r²SCAN on r²SCAN+rVV10 geometries predicts that a surface Si atom (bonded to 3 Si, and to N of the adsorbate; 0.3 Å below the adsorbate-free surface's top heavy atom; one of 2 alike) beside intact adsorbed Al(NMe2)3 on bare Si(100), with buckled dimers (p(2×2)) (coverage 0.85 per nm²) has a Bader effective charge of silicon in the ground state of 0.42 e, a q_Bader(Si) with the core hole (hole charge included) of -0.48 e and a range of initial-state Si 2p3/2 core-level shifts among like atoms (max − min) of 0.08 eV.

r²SCAN predicts that interstitial H in alpha-quartz SiO2 (P3221) (charge -1) has a Bader partial charge q on one silicon atom lying 3.3 Å from the defect center of 3.23 e, a Bader partial charge q on one silicon atom lying 3.6 Å from the defect center of 3.23 e and a Bader partial charge q on one silicon atom lying 4.6 Å from the defect center of 3.22 e.